Simulation summary

r2SCAN meta-GGA run on Mg substituting for Al at the Σ3 (112)[1-10] symmetric tilt grain boundary in CsCl-type NiAl, substituting on the most compressed Al site, one solute atom per 0.80 nm² (remark: not checked against measurements) finished: segregation energy relative to a substitutional site in bulk NiAl (negative = favorable segregation) = 0.00 eV